1. thermal ALD of TaSi2 on Si-terminated TaSi2(10-12) from Ta((CH3)3CN)(N(CH3)2)3, then Si2Cl6, then H2, doses: 10 Pa for 2 s then 100 Pa for 10 s then 100 Pa for 10 s, with 5 s purges: a mean-field microkinetic model on r2SCAN+rVV10//rev-vdW-DF2 (worse than guessing on published processes) (remark: this model missed its lab check; growth from the precursor alone may be false; the model has no sink for the precursor's carbon, so any that stays limits growth; some by-products' volatility is assumed; saturation is unsure, as dense layers rebuild the surface; no growth of TaSi2, with solid Si3N4 favoured; that may be false, as this functional puts deposition too far uphill; not yet steady) net Si deposition per ALD cycle at 300 °C 0.073 atoms/nm², net Ta deposition per ALD cycle at 300 °C 0.00 atoms/nm², net Si deposition per ALD cycle at 400 °C 0.0067 atoms/nm², net Ta deposition per ALD cycle at 400 °C 0.00 atoms/nm²
2. thermal ALD of TiSi2 on Si-terminated C49-TiSi2(021) (axes a < c < b) from TiI4, then SiH3Cl, doses: 10 Pa for 2 s then 100 Pa for 10 s, with 5 s purges: a mean-field microkinetic model on r2SCAN+rVV10//rev-vdW-DF2 (worse than guessing on published processes) (remark: this model missed its lab check; some by-products' volatility is assumed; self-limited growth) net Si deposition per ALD cycle at 300 °C 0.34 atoms/nm², net Ti deposition per ALD cycle at 300 °C 0.17 atoms/nm², net Si deposition per ALD cycle at 400 °C 1.5 atoms/nm², net Ti deposition per ALD cycle at 400 °C 0.74 atoms/nm²
3. thermal ALD of WSi₂ on Si-terminated tetragonal WSi₂(112) using WOF₄ and then SiH₃N(CH₃)₂, doses: 10 Pa for 2 s then 100 Pa for 10 s, with 5 s purges: a mean-field microkinetic model on optB88-vdW//rev-vdW-DF2 (worse than guessing on published processes) (remark: this model missed its lab check; some by-products' volatility is assumed; saturation is unsure, as dense layers rebuild the surface; no growth of WSi2, with solid SiO2 favoured; that may be false, as this functional puts deposition too far uphill) net Si deposition per ALD cycle at 300 °C 0.00 atoms/nm², net W deposition per ALD cycle at 300 °C 0.00 atoms/nm², net Si deposition per ALD cycle at 400 °C 0.00 atoms/nm², net W deposition per ALD cycle at 400 °C 0.00 atoms/nm²